DFT results

1. amorphous ternary oxide containing indium and gallium in a mole ratio of 2 to 1, In atom (bonded to 6 O; 3.98 Å from the defect) at an O vacancy holding one H (charge -1; as H on metal; the missing O was bonded to 4 In; nearest metals In at 2.1 Å, In at 2.2 Å, In at 2.3 Å, In at 2.4 Å and Ga at 2.7 Å): HSE06 on r2SCAN geometries (remark: such values missed their lab check, which had only other elements; a learned potential made the glass; it may ionize in a larger cell; metals trap two of the electrons, and in HSE06 such forms are almost never as stable as charge +1) quadrupole coupling C_Q of ¹¹⁵In -197 MHz
2. amorphous 3:1:1 indium-gallium-zinc oxide, In atom (bonded to 5 O and 1 H; to 6 O without the defect; 2.01 Å from the defect) at an O vacancy with one H 3.6 Å away (charge -1; as H on metal; the missing O was bonded to 2 In and 1 Zn; the metals nearest to the vacant site are In at 1.6 Å, In at 2.1 Å, In at 2.2 Å, Zn at 2.6 Å and Zn at 3.1 Å): LAK on r2SCAN geometries (remark: such values missed their lab check, which had only other elements; a learned potential made the glass; it may ionize in a larger cell; metals trap two of the electrons, and in HSE06 such forms are almost never as stable as charge +1) quadrupole coupling C_Q of ¹¹⁵In -170 MHz
3. amorphous In-Ga oxide (In:Ga = 3:1), In atom (bonded to 6 O; 2.79 Å from the defect) at interstitial H (charge -1; as a hydroxyl; nearest metals Ga at 2.4 Å, In at 2.6 Å, In at 2.7 Å, In at 2.8 Å and In at 2.9 Å): LAK on r2SCAN geometries (remark: such values missed their lab check, which had only other elements; a learned potential made the glass; metals trap two of the electrons, and in HSE06 such forms are almost never as stable as charge +1; includes a lasting rearrangement of the glass) quadrupole coupling C_Q of ¹¹⁵In 144 MHz
4. am-In2O3, In atom (bonded to 5 O; to 6 O without the defect; 2.52 Å from the defect) at an O vacancy (charge +2; the missing O was bonded to 3 In; nearest metals In at 2.1 Å, In at 2.2 Å, In at 2.5 Å, In at 3.4 Å and In at 3.8 Å): LAK on r2SCAN geometries (remark: such values missed their lab check, which had only other elements; a learned potential made the glass) quadrupole coupling C_Q of ¹¹⁵In 272 MHz
5. amorphous ternary oxide containing indium and zinc in a mole ratio of 2 to 1, In atom (bonded to 5 O; 3.90 Å from the defect) at interstitial H (charge -1; as H on metal; nearest metals Zn at 1.7 Å, In at 2.0 Å, Zn at 2.5 Å, In at 3.1 Å and In at 3.3 Å): LAK on r2SCAN geometries (remark: such values missed their lab check, which had only other elements; a learned potential made the glass; usually not the lowest form at this charge; includes a lasting rearrangement of the glass) quadrupole coupling C_Q of ¹¹⁵In 188 MHz
6. amorphous In-Zn oxide (In:Zn = 5:1), In atom (bonded to 5 O; 3.49 Å from the defect) at an O vacancy holding two H (charge +2; as one H on metal and a hydroxyl; the missing O was bonded to 3 In; nearest metals In at 2.0 Å, In at 2.3 Å, In at 2.7 Å, Zn at 2.8 Å and In at 3.5 Å): LAK on r2SCAN geometries (remark: such values missed their lab check, which had only other elements; a learned potential made the glass) quadrupole coupling C_Q of ¹¹⁵In -114 MHz